- complex of one oxygen vacancy and 2 fluorine atoms near the interface of orthorhombic-phase Hf₀.₅Zr₀.₅O₂(100) on amorphous Al₂O₃, d_int = 0.0 Å (in a-Al₂O₃, from interface #1): HISS (remark: one site in one model; a metastable level in HSE06; includes a wider rearrangement of the stack; the same calculation in HSE06 missed its lab check) (+1/0) charge transition level above the VBM of orthorhombic Hf₀.₅Zr₀.₅O₂ 1.77 eV